According to PBE, a (010) slab of Mg3NiC4 (space group Immm) (film thickness 8.6 Å) has an electron affinity χ of 3.73 eV.
At the EAM (force field) level, the (11-20) surface of CoNiAl (space group P3m1) (3.9 Å film) shows a specific surface energy of 2.90 J m-2.
According to PBEsol, SnSi2Ge3 (space group P3m1) has a length of lattice vector a of 4.049 angstrom, a c-axis length of 9.956 angstrom, a density of 4.615 g/cm^3, an average nearest-neighbor distance of 2.431 angstrom and a minimum interatomic distance excluding H atoms of 2.383 angstrom.
At the PBEsol level, a neutral Se vacancy in a sheet of MnP2GeSe6 (30-atom cell) (remark: doubtful) shows an ionization energy of 4.83 eV.